{"formula": "SiH2Cl* → SiHCl* + H* on Ru(0001)", "xc": "optB88-vdW//rev-vdW-DF2", "remark": "the same calculation in rev-vdW-DF2 missed its lab check", "E_TS − E_IS, with the adsorbed reactant as initial state [eV]": 0.15}